Within DFT (r2SCAN), orthorhombic HfZrSi2 (Pmc21, no. 26) (+3.6% shear strain between [001] and [010]) is found to have a DOS within ~0.2 eV of EF of 0.232 states/eV per atom.